Simulation summary

Compound & System & Method & Remark & Initial-state O 1s binding-energy shift (relative to its element's mean in the defect-free film) [eV] & Initial-state O 1s binding-energy shift (relative to the same atom without the defect) [eV] \\
\hline
InGaZnO$_{4}$ (amorphous, quench rate = 3 K/ps) & O atom (bonded to 3 In and 1 Zn; 2.85 Å from the defect) at an O vacancy holding one H (charge +1; as H on metal; the missing O was bonded to 3 In; nearest metals In at 2.1 Å, In at 2.1 Å, In at 2.2 Å, Zn at 2.9 Å and Ga at 3.4 Å) & DFT (r2SCAN) & not checked against measurements; a learned potential made the glass; without the cell's charged background, about 0.2 eV higher per unit of positive charge; with the core hole its sign may differ & 0.92 & 0.38 \\